DFT results

rhombohedral SrLa2HfO6 (space group R3, rhombohedral)
functional: r²SCAN
highest polar longitudinal frequency: 639 cm-1

ZnBeS2 (space group Pmn21)
functional: r²SCAN
highest polar longitudinal frequency: 610 cm-1

tetragonal Sr2CuO2F2 (space group I4/mmm, tetragonal)
functional: PBEsol+U
highest polar longitudinal frequency: 541 cm-1

monoclinic KSb (space group P21/c, monoclinic)
functional: r2SCAN and r2SCAN+rVV10
highest polar longitudinal frequency: 162 cm-1

Sr3In2F12 (space group P4/mbm)
functional: r²SCAN
highest polar longitudinal frequency: 490 cm-1

Cu2ZrF8 (space group I222)
functional: r2SCAN and HSE06
highest polar longitudinal frequency: 620 cm-1

monoclinic MgZn3S4 (space group Pm, monoclinic)
functional: r²SCAN
highest polar longitudinal frequency: 400 cm-1

triclinic Sr3Al4O9 (space group P-1, triclinic)
functional: r²SCAN
highest polar longitudinal frequency: 909 cm-1

alpha-lithium boron nitride
functional: r²SCAN
highest polar longitudinal frequency: 1797 cm-1

rhombohedral LiHoS2 (space group R-3m, rhombohedral)
functional: r²SCAN
highest polar longitudinal frequency: 362 cm-1

rhombohedral CoRuF6 (space group R-3, rhombohedral)
functional: r2SCAN+U and HSE06
highest polar longitudinal frequency: 673 cm-1

orthorhombic Li2B3O4F3 (space group P212121, orthorhombic)
functional: r²SCAN
highest polar longitudinal frequency: 1492 cm-1

anorthite (CaAl2Si2O8) (space group P-1)
functional: r²SCAN
highest polar longitudinal frequency: 1197 cm-1

monoclinic KSmPdO3 (space group C2/m, monoclinic)
functional: r²SCAN
highest polar longitudinal frequency: 748 cm-1

triclinic Ti3TeO8 (space group P1, triclinic)
functional: r²SCAN
highest polar longitudinal frequency: 963 cm-1

monoclinic Na2CuV2O4F6·2H2O (space group P21/c, monoclinic)
functional: r2SCAN and HSE06
highest polar longitudinal frequency: 3603 cm-1

BaTbAgS3 (space group C2/m)
functional: r2SCAN and r2SCAN+rVV10
highest polar longitudinal frequency: 303 cm-1

orthorhombic LaAuO2 (space group Immm, orthorhombic)
functional: r²SCAN
highest polar longitudinal frequency: 670 cm-1

monoclinic barium tetrachloroaluminate (space group P2/c, monoclinic)
functional: r2SCAN and r2SCAN+rVV10
highest polar longitudinal frequency: 537 cm-1

La2Mn2O3Se2 (space group I4/mmm)
functional: r2SCAN and PBEsol+U
highest polar longitudinal frequency: 525 cm-1

perovskite RbUO3
functional: r2SCAN+U and HSE06
highest polar longitudinal frequency: 705 cm-1

zircon scandium vanadate
functional: r²SCAN
highest polar longitudinal frequency: 975 cm-1

monoclinic Sr2GaWO6 (space group P21/c, monoclinic)
functional: r2SCAN+U and HSE06
highest polar longitudinal frequency: 770 cm-1

Sr2CuTeO6 (space group I4/m)
functional: r2SCAN and HSE06
highest polar longitudinal frequency: 751 cm-1